Calculated properties

Crystal; Case; Method; Remark; Mixing enthalpy ΔH_mix with respect to Al4Te2SeS and Ga4Te2SeS in the same 2D structure [meV per atom]
Al2Ga2SSeTe2; freestanding sheet; hybrid DFT (HSE06); doubtful: it includes the strain energy of another functional's geometry; -17.38
AlGa3SSeTe2; freestanding sheet; hybrid DFT (HSE06); doubtful: it includes the strain energy of another functional's geometry; -23.85